crystal & symmetry & system & functional & DOS within ~0.2 eV of E$_{F}$ [states/eV per atom] & ħω_p (directional average) [eV] & ρ × λ (directional average) [10⁻¹⁶ Ω m²] \\
\hline
HfNb2CN2 & Immm & on the lattice of HfZr2CN2 & r²SCAN & 0.316 & 5.466 & 12.08 \\